## HBr-dosed m-ZrO2(-111), initially clean, at an uptake of 5.3 HBr nm⁻², 1.33 nm² cell
r2SCAN+rVV10 results
remark: a rebuilt layer, which a real surface needn't reach; from a provisional projection
mean Br-Zr ICOHP (added Br bonded to 1 Zr): -3.13 eV
mean Br-Zr bond order ICOBI (added Br bonded to 1 Zr): 0.58